r2SCAN run on GaN (P63mc) with Bi on 1.39% of the N sites (6.1×10²⁰ cm⁻³), periodic array of neutral dopants, at the undoped r2SCAN lattice, site symmetry 3m (remark: not checked against measurements) finished: avg. NN bond length at the Bi atom = 2.410 Å, minimum nearest-neighbor bond length d_min of Bi = 2.408 Å, d_max(Bi–NN) = 2.417 Å, shift of Bi away from its nominal lattice site = 0.08 Å, mean nearest-neighbour distance at the substitution site in the pristine host = 1.948 Å